First-principles data

amorphous SiO2 with 4.1 OH per 100 Å² of surface, reaction O-H* + Hf(MeCp)2Me(OMe) → O-Hf(MeCp)2Me* + MeOH (Hf(MeCp)2Me(OMe) = methoxo(methyl)bis(methylcyclopentadienyl)hafnium) at a full inhibitor layer of acetic acid (bound by AcOH + OH* → C2H3O2* + H2O; 3.4 per nm²), less one molecule per cell,, at a gas pressure of 10 Pa, in a 1.45 nm² simulation cell
functional: transition-state theory on ωB97M-V//r2SCAN+rVV10
remark: not checked against measurements; one patch of a glass that a learned potential made; the slab has a lower form; with estimated vibrations
base-10 logarithm of the per-site net rate in s⁻¹ at 150 °C, assuming no competing reactions: -2.3
base-10 logarithm of the per-site net rate in s⁻¹ at 250 °C, assuming no competing reactions: -2.6
base-10 logarithm of the per-site net rate in s⁻¹ at 350 °C, assuming no competing reactions: -2.8

amorphous Si3N4 with 4.3 NH2 and 4.3 NH per nm², reaction N-H* + MoCl5 → N-MoCl4* + HCl at a full inhibitor layer of 1,2,4-triazole (bound by triazole + NH2* → C2H2N3* + NH3; 3.4 per nm²), less one molecule per cell,, 1.16 nm² cell, gas at 10 Pa
functional: transition-state theory on optB88-vdW//r2SCAN+rVV10
remark: not checked against measurements; an unconfirmed saddle; its edge-sharing tetrahedra may be unusually reactive; one patch of a glass that a learned potential made; the slab has a lower form; with estimated vibrations
base-10 logarithm of the per-site net rate in s⁻¹ at 250 °C, assuming no competing reactions: -1.0
base-10 logarithm of the per-site net rate in s⁻¹ at 400 °C, assuming no competing reactions: 0.3
base-10 logarithm of the per-site net rate in s⁻¹ at 550 °C, assuming no competing reactions: 0.1

bare iridium(111), reaction H2 → H* + H*, at a gas pressure of 10 Pa, in a 1.02 nm² simulation cell
functional: transition-state theory on rev-vdW-DF2//r2SCAN+rVV10
remark: r2SCAN+rVV10 missed its lab check on barriers; assumes that the H is carried off; no saddle was found
base-10 logarithm of the per-site net rate in s⁻¹ at 150 °C, assuming no competing reactions: 5.3
base-10 logarithm of the per-site net rate in s⁻¹ at 250 °C, assuming no competing reactions: 5.2
base-10 logarithm of the per-site net rate in s⁻¹ at 350 °C, assuming no competing reactions: 5.2
base-10 logarithm of the per-site net rate in s⁻¹ at 450 °C, assuming no competing reactions: 5.1

bare tungsten(110), reaction CH3SO3* → CH3* + SO2* + O* at a full inhibitor layer of methanesulfonic acid (bound by MeSO3H → CH3SO3* + ½ H2; 6.1 per nm²), 1.48 nm² of surface per supercell
functional: transition-state theory on optB88-vdW//r2SCAN+rVV10
remark: r2SCAN+rVV10 missed its lab check on layers' densities and losses; faster ways of decomposing weren't searched; other bonds change too; the product can fall back, so it assumes a further step that takes 1 s; the products may lie far above their lowest places; with estimated vibrations
base-10 logarithm of the per-site net rate in s⁻¹ at 150 °C, assuming no competing reactions: -11.5
base-10 logarithm of the per-site net rate in s⁻¹ at 250 °C, assuming no competing reactions: -9.3
base-10 logarithm of the per-site net rate in s⁻¹ at 350 °C, assuming no competing reactions: -7.8
base-10 logarithm of the per-site net rate in s⁻¹ at 450 °C, assuming no competing reactions: -6.7

amorphous Al2O3 with 7.2 OH per 100 Å² of surface, reaction C6H5FN* + H* → FC6H4NH2 at a full inhibitor layer of FC6H4NH2 (bound by FC6H4NH2 + OH* → C6H5NF* + H2O; 3.6 per nm²), 1.11 nm² of surface per supercell
functional: transition-state theory on optB88-vdW//r2SCAN+rVV10
remark: r2SCAN+rVV10 missed its lab check on layers' densities and losses; one patch of a glass that a learned potential made; the loss may only thin the layer; the slab has a lower form
base-10 logarithm of the per-site net rate in s⁻¹ at 150 °C, assuming no competing reactions: 1.7
base-10 logarithm of the per-site net rate in s⁻¹ at 250 °C, assuming no competing reactions: 4.9
base-10 logarithm of the per-site net rate in s⁻¹ at 350 °C, assuming no competing reactions: 6.8
base-10 logarithm of the per-site net rate in s⁻¹ at 450 °C, assuming no competing reactions: 7.8

bare copper(111), reaction [C4H10O3P]* + MoCl5 → Cl* + [C4H10O3P]MoCl4* at a full inhibitor layer of butylphosphonic acid (bound by BuPO3H2 → PC4H10O3* + ½ H2; 5.4 per nm²), less one molecule per cell,, at a gas pressure of 10 Pa, in a 1.48 nm² simulation cell
functional: transition-state theory on optB88-vdW//r2SCAN+rVV10
remark: not checked against measurements; each molecule is taken to wait as the bound ion; from a constrained structure, not a true saddle; the adsorbed precursor is ionized, so this holds only at about one per cell; the product can fall back, so it assumes a further step that takes 1 s; the reference layer relaxed to a lower form; the top may be a constrained point on the way into the layer; with estimated vibrations
base-10 logarithm of the per-site net rate in s⁻¹ at 250 °C, assuming no competing reactions: -11.7
base-10 logarithm of the per-site net rate in s⁻¹ at 400 °C, assuming no competing reactions: -12.1
base-10 logarithm of the per-site net rate in s⁻¹ at 550 °C, assuming no competing reactions: -12.3

amorphous HfO2 with 6.7 OH per nm², reaction O-H* + HfCp2Me2 → O-Hf(C5H5)2Me* + CH4 (HfCp2Me2 = bis(cyclopentadienyl)dimethylhafnium) at a full inhibitor layer of (dimethylamino)trimethylsilane (bound by SiMe3(NMe2) + H* → SiC3H9* + C2H7N; 2.5 per nm²), 1.19 nm² cell, gas at 10 Pa
functional: transition-state theory on r2SCAN+rVV10
remark: not checked against measurements; one patch of a glass that a learned potential made; with estimated vibrations
base-10 logarithm of the per-site net rate in s⁻¹ at 150 °C, assuming no competing reactions: -19.6
base-10 logarithm of the per-site net rate in s⁻¹ at 250 °C, assuming no competing reactions: -16.4
base-10 logarithm of the per-site net rate in s⁻¹ at 350 °C, assuming no competing reactions: -14.2

bare Ru(0001), reaction Hf(OtBu)4 → C16H35HfO4* + H* (by C-H scission; Hf(OtBu)4 = tetrakis(tert-butoxo)hafnium) at a full inhibitor layer of aniline (bound by aniline → C6H6N* + ½ H2; 1.9 per nm²), 1.57 nm² cell, gas at 10 Pa
functional: transition-state theory on rev-vdW-DF2//r2SCAN+rVV10
remark: not checked against measurements; assumes that the H is carried off; with estimated vibrations
base-10 logarithm of the per-site net rate in s⁻¹ at 150 °C, assuming no competing reactions: -5.0
base-10 logarithm of the per-site net rate in s⁻¹ at 250 °C, assuming no competing reactions: -5.2
base-10 logarithm of the per-site net rate in s⁻¹ at 350 °C, assuming no competing reactions: -5.2

bare TiN(100), reaction Ru(chd)(CO)3 → C9H7O3Ru* + H* (by C-H scission, on the surface's metal atoms; Ru(chd)(CO)3 = tricarbonyl(1,3-cyclohexadiene)ruthenium) at a full inhibitor layer of butanethiol (bound by BuSH → C4H9S* + ½ H2; 5.6 per nm²), less one molecule per cell,, 1.78 nm² cell, gas at 10 Pa
functional: transition-state theory on optB88-vdW//r2SCAN+rVV10
remark: not checked against measurements; from a constrained structure, not a true saddle; the final products' energy is unknown; the reference layer relaxed to a lower form; with estimated vibrations
base-10 logarithm of the per-site net rate in s⁻¹ at 150 °C, assuming no competing reactions: -31.3
base-10 logarithm of the per-site net rate in s⁻¹ at 250 °C, assuming no competing reactions: -25.7
base-10 logarithm of the per-site net rate in s⁻¹ at 350 °C, assuming no competing reactions: -21.8